Simulation summary

La-Fe-In compound LaFe$_{2}$In (Pmma) / r²SCAN / atomic volume 20.7 Å^3/atom
IrCu3Zn4 (Pmma) / r²SCAN / atomic volume 12.8 Å^3/atom